Simulation summary

uncovered (111) face of platinum, As atom (bonded to 3 Pt of the surface) of reacted AsH3 (split into As (on Pt) and 3 × H (on Pt)), coverage 0.94 per nm²
functional: PBEsol ΔSCF on r2SCAN+rVV10 geometries
remark: its lab check passed, but had no case like this; its calibration, in a metal, may not carry over; other products may be lower
core-level As 3d5/2 binding energy (from the Fermi level, calibrated to one measured line): 41.12 eV

bare In0.5Ga0.5As(110), surface As atom (bonded to 2 Ga and In, and to F of the adsorbate; 0.7 Å below the adsorbate-free surface's top heavy atom) beside reacted SF6 (split into F3S (with no bond to the surface), F (on In), F (on As) and F (on Ga)), coverage 0.69 per nm²
functional: HSE06 ΔSCF on r2SCAN+rVV10 geometries
remark: its lab check passed, but had no case like this; the alloy is an ordered stand-in; its calibration, in a metal, may not carry over; other products may be lower
core-level As 3d5/2 binding energy (from the vacuum level of the adsorbate-free surface, calibrated to one measured line): 46.96 eV